crystal	case	theory	remark	result
gaseous (2,4-dimethylpentadienyl)(ethylcyclopentadienyl)ruthenium (Ru(EtCp)(dmpd))	C atom (bonded to H, 2 C and Ru; C-C 1.43 Å, C-Ru 2.19 Å; one of 2 alike), molecule in isolation	RPBE ΔSCF on r²SCAN+rVV10 geometries	its lab check passed, but lacked some of these elements	C 1s binding energy (referenced to the vacuum level, calibrated to one measured line) 289.78 eV; C 1s CLS relative to C coordinated to 4 H in an isolated CH$_4$ molecule -1.06 eV
uncovered (111) face of CoSi$_2$ with a terminal silicon–cobalt–silicon trilayer	C atom (bonded to H and 2 C, and to Si of the surface) of intact adsorbed acetylacetone (enol), adsorbate coverage of 0.91 per nm²	r²SCAN ΔSCF on r²SCAN+rVV10 geometries	its lab check passed, but had no case like this	binding energy E$_b$ of the carbon 1s level with respect to the Fermi energy after calibration to one experimental line 284.45 eV
Si(100)(2×1) with 0.5 ML OH and 0.5 ML H paired on each dimer, with OH confined to one side of the row	C atom (in C2HF3O2; bonded to 3 F and C) of reacted CF3COOH (inserted into a surface Si-Si bond), adsorbate coverage of 0.85 per nm²	r²SCAN ΔSCF on r²SCAN+rVV10 geometries	other products may be lower; less sure, as electrons probably drifted into a level that the hole pulls down	BE(C 1s) relative to E$_{vac}$ of the surface prior to adsorption (single-line experimental calibration) 296.62 eV
dried amorphous SiO2, with strained, exposed Si and 1.4 free OH per nm²	C atom (bonded to 3 H and Si; one of 3 alike) of intact adsorbed SiMe3(NEt2), coverage 0.69 per nm²	PBEsol ΔSCF on r²SCAN+rVV10 geometries	its lab check passed, but had no case like this; one small patch, and a learned potential made the glass; the surface is metastable, as it has a lower form	BE(C 1s) relative to E$_{vac}$ of the surface prior to adsorption (single-line experimental calibration) 290.57 eV
gaseous tert-butanol (tBuOH)	C atom (bonded to 3 H and C; one of 3 alike), molecule in isolation	r²SCAN ΔSCF on r²SCAN+rVV10 geometries	-	C 1s binding energy (referenced to the vacuum level, calibrated to one measured line) 290.52 eV; C 1s CLS relative to C coordinated to 4 H in an isolated CH$_4$ molecule -0.32 eV; initial-state contribution to the C 1s core-level shift relative to C bonded to 4 H in gas-phase CH$_4$ 0.29 eV; C 1s final-state shift (screening part only) vs. C bonded to 4 H in CH$_4$(g) -0.61 eV
(0001) face of ruthenium with 25% of its hcp hollows filled by oxygen in a 2×2 superstructure	C atom (in C6H18N3Sn; bonded to 3 H and N; C-N 1.41 Å) of reacted Sn(NMe2)4 (split into C6H18N3Sn (on Ru) and C2H6N (on Ru)), adsorbate coverage of 0.99 per nm²	RPBE ΔSCF on r²SCAN+rVV10 geometries	its lab check passed, but had no case like this; other products may be lower	binding energy E$_b$ of the carbon 1s level with respect to the Fermi energy after calibration to one experimental line 285.00 eV
Mo(110), with half a layer of O in threefold hollows (2×1)	C atom (bonded to 3 H and C) of intact adsorbed EtCOOH, coverage 0.89 per nm²	PBEsol ΔSCF on r²SCAN+rVV10 geometries	its lab check passed, but had no case like this	binding energy E$_b$ of the carbon 1s level with respect to the Fermi energy after calibration to one experimental line 285.19 eV
clean (001)-oriented C54 TiSi$_2$ surface	C atom (in C4H10N; bonded to 2 H, N and C; one of 2 alike) of reacted Ta(NtBu)(NEt2)3 (split into C12H29N3Ta (on Si and Ti) and C4H10N (on Si and Ti)), adsorbate coverage of 0.64 per nm²	PBEsol ΔSCF on r²SCAN+rVV10 geometries	its lab check passed, but had no case like this; the thin slab distorts; the surface is metastable, as it has a lower form; other products may be lower	binding energy E$_b$ of the carbon 1s level with respect to the Fermi energy after calibration to one experimental line 285.71 eV
bare Cu(111) slab	C atom (in C4H13AlN; bonded to 2 H, N and C) of reacted AlH3(NEtMe2) (split into C4H13AlN (on Cu) and H (on Cu)), adsorbate coverage of 1.14 per nm²	RPBE ΔSCF on r²SCAN+rVV10 geometries	its lab check passed, but had no case like this; other products may be lower; the hole is probably overscreened in this small cell	binding energy E$_b$ of the carbon 1s level with respect to the Fermi energy after calibration to one experimental line 286.39 eV
amorphous HfO$_2$ surface with OH at an areal density of 6.7 nm⁻²	C atom (bonded to H, C and N; 1.1 Å below the adsorbate-free surface's top heavy atom) of intact adsorbed imidazole, adsorbate coverage of 0.84 per nm²	PBEsol ΔSCF on r²SCAN+rVV10 geometries	its lab check passed, but had no case like this; one small patch, and a learned potential made the glass	BE(C 1s) relative to E$_{vac}$ of the surface prior to adsorption (single-line experimental calibration) 290.13 eV
bare (100) face of TiN	C atom (bonded to 3 H and C) of intact adsorbed BuSH, adsorbate coverage of 0.86 per nm²	PBEsol ΔSCF on r²SCAN+rVV10 geometries	its lab check passed, but had no case like this; the hole is probably overscreened in this small cell	binding energy E$_b$ of the carbon 1s level with respect to the Fermi energy after calibration to one experimental line 286.09 eV
bare W(110) slab	C atom (in C4H9S; bonded to 2 H, C and S) of reacted BuSH (split into C4H9S (on W) and H (on W)), adsorbate coverage of 0.88 per nm²	RPBE ΔSCF on r²SCAN+rVV10 geometries	its lab check passed, but had no case like this; other products may be lower	binding energy E$_b$ of the carbon 1s level with respect to the Fermi energy after calibration to one experimental line 284.92 eV